At the GW (G0W0 from r²SCAN) level, trigonal BaZnO2 [P3121] (start: r²SCAN) shows a theoretical E_g of 4.39 eV. At the r2SCAN level, monoclinic Hf2CuAs [P21/m] shows a theoretical E_g of 0.00 eV.